Within HSE06, boron at an interstitial site in 4H-silicon carbide (#186) (total magnetic moment 1 μB for q = +2 and 0 μB for q = +1) is found to have a transition level above valence band (+2/+1) of 1.48 eV and a transition level below conduction band (+2/+1) of 1.66 eV. A gadolinium atom occupying a silicon lattice site in alpha-quartz silica (#154) was studied in DD-RSH-CAM (remark: a charge may not be stable; the carriers may be the host's own; the host's gap may be too wide; this method missed its lab check; 4f levels left out), where its transition level above valence band (+1/0) equals 3.65 eV and its transition level below conduction band (+1/0) equals 7.27 eV. Within G₀W₀@r2SCAN + r2SCAN+rVV10 relaxation energies, an iridium atom occupying a boron lattice site in hexagonal boron nitride (remark: spin-orbit coupling matters here, and is left out; less sure for a partly filled d or f shell; an unsure finite-size correction; the host's gap may be too narrow; not converged with the cell's size; not checked against measurements) is found to have a transition level above valence band (+2/+1) of 0.46 eV. an adatom of Hf on free-standing monolayer 2H-MoS2 was studied in dielectric-dependent range-separated hybrid r2SCAN (remark: the same atoms are lower as another defect; such values missed their lab check), where its transition level above valence band (0/-1) equals 2.63 eV, its transition level below conduction band (0/-1) equals 0.12 eV and its transition level relative to the vacuum level (0/-1) equals -4.03 eV. Chlorine at an interstitial site in B-tantalum pentoxide was studied in r2SCAN with HSE06 band edges (remark: a lower state may be missing; the host's gap is unsure), where its transition level above valence band (+1/-1) equals 2.72 eV and its transition level below conduction band (+1/-1) equals 2.02 eV. A gallium atom occupying a tin lattice site in tetragonal rutile tin dioxide was studied in DD-RSH-CAM (remark: the host's gap may be too wide; this method missed its lab check), where its transition level above valence band (0/-1) equals 1.97 eV and its transition level below conduction band (0/-1) equals 2.17 eV. Within r²SCAN, O_i defect in amorphous In-Ga oxide, cation ratio In:Ga = 3:1 (site that forms a peroxide in charge state 0, with one O bonded to In at 2.11 and 2.13 Å and the other to In at 2.12 Å and Ga at 2.14 Å) (remark: a learned potential made the glass; not checked against measurements, and a related check on crystals missed; one site in one model; includes a lasting rearrangement of the glass) is found to have a transition level above valence band (0/-2) of 0.66 eV. Rh on Hf's site in monoclinic HfO2 (P21/c) (net spin 0 μB at charge -3 and 1 μB at charge -4, in a metastable form at charge -3) was studied in DD-r2SCAN (remark: one charge is never the lowest (negative U)), where its transition level above valence band (-3/-4) equals 5.14 eV and its transition level below conduction band (-3/-4) equals 1.44 eV. Al_i in amorphous GeO2 (cell average, taking the minimum-energy configuration from each cell) was studied in HSE06 on r2SCAN geometries (remark: not checked against measurements; a learned potential made the glass), where its transition level above valence band (+3/+1) equals 1.87 eV. Ta_W+V_S defect complex in free-standing 2H-WS2 single layer was studied in rev-vdW-DF2 (remark: such values missed their lab check), where its transition level above valence band (0/-1) equals 0.49 eV, its transition level below conduction band (0/-1) equals 1.38 eV and its transition level relative to the vacuum level (0/-1) equals -5.44 eV. Within G₀W₀@r2SCAN + r2SCAN relaxation energies, a boron atom occupying an oxygen lattice site in cubic yttrium oxide (remark: the host's gap may be too narrow; the carriers probably lie mostly on the host's atoms; not converged with the cell's size; not checked against measurements) is found to have a transition level above valence band (+3/+2) of 3.84 eV. Within HSE06, free-standing puckered SnS ML with In at one Sn site (remark: one charge is never the lowest in HSE06 (negative U); such values missed their lab check) is found to have a transition level above valence band (+1/0) of 1.09 eV, a transition level below conduction band (+1/0) of 1.14 eV, a transition level relative to the vacuum level (+1/0) of -4.12 eV, a transition level above valence band (0/-1) of 1.05 eV, a transition level below conduction band (0/-1) of 1.18 eV and a transition level relative to the vacuum level (0/-1) of -4.16 eV. Iron at an interstitial site in zinc blende boron phosphide (#216) was studied in r2SCAN with HSE06 band edges (remark: a lower state may be missing; less sure for a partly filled d or f shell), where its transition level above valence band (+1/0) equals 0.48 eV and its transition level below conduction band (+1/0) equals 1.49 eV. a V atom substituting for W in a free-standing 2H-WSe2 monolayer at +2% biaxial strain was studied in r2SCAN+rVV10 + SOC (remark: a carrier spreads over the cell; such values missed their lab check), where its transition level above valence band (0/-1) equals 0.38 eV, its transition level below conduction band (0/-1) equals 0.78 eV and its transition level relative to the vacuum level (0/-1) equals -4.78 eV. B on O's site in alpha-Al2O3 (R-3c) was studied in HSE06 (remark: the host's gap may be too narrow), where its transition level above valence band (+3/+2) equals 3.53 eV, its transition level below conduction band (+3/+2) equals 4.58 eV, its transition level above valence band (+2/+1) equals 4.27 eV, its transition level below conduction band (+2/+1) equals 3.84 eV, its transition level above valence band (-1/-2) equals 6.15 eV and its transition level below conduction band (-1/-2) equals 1.96 eV. Within r2SCAN with HSE06 band edges, an antimony atom occupying an aluminum lattice site in ordered Sc0.125Al0.875N (#8) (atomically ordered alloy, substitution at the 2a Wyckoff site, 4 neighbouring N atoms, average site–N distance 1.91 Å) (remark: a charge may not be stable; the host's gap may be too narrow) is found to have a transition level above valence band (+2/+1) of 2.92 eV, a transition level below conduction band (+2/+1) of 2.42 eV, a transition level above valence band (+1/0) of 3.04 eV and a transition level below conduction band (+1/0) of 2.30 eV.